First-principles data

compound & case & theory & remark & result \\
\hline
adsorbed SiH$_{4}$ reacting with adsorbed Cl to give adsorbed SiH$_{3}$ plus adsorbed HCl on the Si-terminated (111) surface of CoSi$_{2}$ precovered with 9.9 Cl per nm² & surface cell area 1.12 nm² & harmonic transition-state theory on RPBE//rev-vdW-DF2 & the surface itself rearranges; the layer rearranges into a lower form than its reference; an adsorbed state may be short-lived; the layer has a lower arrangement that the search missed; the barrier may be too high, as the path starts above the reactants' lowest state; the layer rearranges into a higher form than its reference, and a lower one may exist; may include a further rebuilding of the surface & log10 k$_{b}$ (s⁻¹ per site, unit coverages) at 300 °C -9.5 \\
Sb$_{2}$Te$_{3}$ & Te primary knock-on atom (PKA), tetradymite structure, PKA bonded to 6 Sb, 140-atom supercell at 0 K, r2SCAN+rVV10 lattice constants, recoil direction [0.66 -1 0.34 -0.02], 48° off the nearest bond direction, impact parameter 0.9 Å to the Te atom 4.2 Å ahead, single trajectory at a PKA energy of 15.7 eV & r2SCAN molecular dynamics & - & primary knock-on atom (PKA) kinetic energy E$_{k}$ at a simulation time of 883.52 fs 0.03 eV; primary knock-on atom (PKA) kinetic energy E$_{k}$ at a simulation time of 1326.02 fs 0.06 eV \\
S at the site of a nitrogen dangling bond with three Ga neighbours, near the interface of SiO$_{2}$ grown on the polar faces of Al$_{0.25}$Ga$_{0.75}$N & 1.1 Å deep in Al$_{0.25}$Ga$_{0.75}$N, interface 2, N-face (000$\bar{1}$) Al$_{0.25}$Ga$_{0.75}$N/SiO$_{2}$ & hybrid DFT (HSE06) & one site in one model; a metastable level; this method missed its lab check & E$_{t}$ − E$_{v}$ (+1/0), Al$_{0.25}$Ga$_{0.75}$N 0.79 eV \\
Al$_{2}$O$_{3}$/GaN(0001) & Ga atom (bonded to 1 H at 1.64 Å and 3 N at 1.94 to 1.97 Å; bonded to the added H; 0.9 Å into the GaN from the interface at the Ga face (0001) of GaN) at an O vacancy with added 2 H (charge 0; 0.7 Å into the amorphous Al2O3 from the interface at the Ga face (0001) of GaN) in a stack & HSE06 ΔSCF & atoms' shifts narrowly missed their lab check; one small model of the interface; the glass has partly ordered & Ga 2p BE shift (reference: mean line position inside defect-free GaN) 0.09 eV \\
amorphous Si$_{30}$B$_{8}$O$_{72}$ (borosilicate glass, 4 B : 15 Si) & one HF molecule, lowest-energy interstitial site of one cell, centre 2.64 Å from the nearest pristine host atom, shortest contact with the host H···O 1.69 Å, static configuration & r2SCAN+rVV10 & the glass is a bond-switching model & overall charge on the molecule by Bader partitioning -0.04 e; separation of the bonded atoms in the molecule 0.952 Å; maximum displacement d$_{max}$ of any glass atom 0.07 Å; glass-network distortion energy ΔE$_{dist}$ 0.06 eV \\
a-InGaZnO (In:Ga:Zn = 1:2:1) & O atom (bonded to 2 In, 1 Ga and 1 Zn; 3.03 Å from the defect) at interstitial H (charge -1; as a hydroxyl; nearest metals Ga at 2.5 Å, Ga at 2.5 Å, Ga at 2.8 Å, In at 2.8 Å and In at 3.0 Å) & HSE06 on r2SCAN geometries & such values missed their lab check; a learned potential made the glass; it may ionize in a larger cell; metals trap two of the electrons, and in HSE06 such forms are almost never as stable as charge +1; includes a lasting rearrangement of the glass & ¹⁷O quadrupole coupling constant (C_Q) -1.86 MHz \\
clean GaAs(110) & Cl atom (bonded to B; Cl-B 1.90 Å; one of 2 alike) of intact adsorbed BCl3, coverage 0.74 × 10¹⁴ cm⁻² & PBEsol ΔSCF on r2SCAN+rVV10 geometries & not checked against measurements & ΔBE(Cl 2p3/2) vs. Cl bonded to B in BCl$_{3}$(g) -2.62 eV \\
H adatom on the Ru(10$\bar{1}$5) surface with an initial Si areal density of 17.7 nm⁻² & surface cell area 1.35 nm² & rev-vdW-DF2 & the surface itself rearranges; the layer rearranges into a lower form than its reference; the layer is metastable & minimum bond length from adsorbed-species hydrogen to surface silicon 1.50 Å \\
Mn in place of Mo at the coincidence heterointerface of tetragonal MoSi$_{2}$(110) and pure Ti(0001) & 0.71 nm² of interface per solute atom, supercell with 4:9 surface cells, rotation angle 0.1°, in-plane strains in Ti of 2.8% and 2.5% & RPBE & the same calculation in r2SCAN missed its lab check; an idealized interface, with no sites tried inside the Ti; the conductor would break within itself first & Rice-Wang change in work of separation per solute atom, solute on the MoSi$_{2}$ fracture surface (negative if embrittling) -0.16 eV \\
a regular N atom near the interface of nitrided SiO2 on the polar faces of 4H-SiC & 1.2 Å into the amorphous SiO2 from interface 1, the Si face, (0001), of 4H-SiC against nitrided SiO2, total charge +1, reaction: H in a bond of the channel → H on the interface's N & DFT (r2SCAN) & one path at one site in one model; only H's modes are counted; not checked against measurements & ZPE correction to E$_{a}$,fwd with ordinary hydrogen (protium) -0.115 eV; zero-point energy contribution to the forward reaction barrier for deuterium -0.082 eV; zero-point correction to the reverse barrier with hydrogen -0.178 eV; change in reverse barrier height due to zero-point energy, D case -0.126 eV; ΔZPE of reaction for H 0.063 eV; ZPE correction to the reaction energy (D) 0.044 eV \\
amorphous InGaZnO$_{4}$ slab bearing 6.9 OH per square nanometer of surface & band of the skeletal bend at Al bonded to four O (the lower in wavenumber of 2 such; 4 modes per cell) at the reacting site after the step O-AlMe(OiPr)* + H2O → O-Al(OH)(OiPr)* + CH4 (earlier: AlMe2(OiPr) monomer binds at O-H and loses Me as CH4), cell area 1.2 nm² & DFT-PBEsol & such values missed their lab check in r2SCAN+rVV10; one small patch, and a learned potential made the glass; the product may have lower forms & intensity-weighted ⟨ν̃_harm⟩ 430 1/cm \\
Ag monomer at an A step (square microfacet) on Al(111) & - & RPBE & - & E$_{step}$ − E$_{terrace}$ (adatom at the lower step edge) -0.526 eV \\
gas-phase DEA reaction C$_{6}$F$_{6}$ + e⁻ → C$_{6}$F$_{5}$ + F⁻ & parent molecule: hexafluorobenzene & CCSD(T)//ωB97X-D3(BJ) & not checked against measurements & E$_{th}$ (thermochemical, 0 K) 1.86 eV \\
(0001)-cut slab of B4 (wurtzite, P63mc) GaN with 7 cationic layers and vacuum on both sides & OH⁻/H⁺ adsorbed on the positive/negative polar surface, 3 of each per 2×2 supercell of area 35 Å² & r2SCAN+rVV10 & not checked against measurements & interplanar spacing of cation planes 1 and 2, indexed from the surface the polarization points toward 2.811 Å; interplanar spacing of cation planes 2 and 3, indexed from the surface the polarization points toward 2.586 Å; interplanar spacing of cation planes 3 and 4, indexed from the surface the polarization points toward 2.593 Å; interplanar spacing of cation planes 4 and 5, indexed from the surface the polarization points toward 2.592 Å; interplanar spacing of cation planes 5 and 6, indexed from the surface the polarization points toward 2.592 Å; interplanar spacing of cation planes 6 and 7, indexed from the surface the polarization points toward 2.598 Å \\
the reactant complex of the gas-phase abstraction Ni(EtCp)2 + CH3 → Ni(cyclo[C(CH2CH2)CHCHCHCH])(EtCp) + CH4 & doublet & ωB97X-D3(BJ) & - & entropy relative to the separated reactants at 298 K and 1 bar -163.6 J/(mol K); internuclear distance R(Ni–C) of the additional bond between the two reactant fragments 1.93 Å; order of the additional nickel-carbon bond between the two reacting species from Mayer analysis 1.01; total Hirshfeld charge of the reactant 1 fragment 0.09 e; integrated spin density on the atoms of reactant 1 1.08 \\
wurtzite AlN & O$_\text{N}$-Si$_\text{Al}$, charge 0, Cs symmetry, atom: the defect's Si, with 3 N as neighbours & DFT (r2SCAN) & - & on-site force constant along the stiffest axis (all other atoms fixed) 21.2 eV/Å²; middle eigenvalue of the on-site force-constant matrix with all other atoms held fixed 18.4 eV/Å²; on-site force constant along the softest direction (all other atoms fixed) 14.5 eV/Å² \\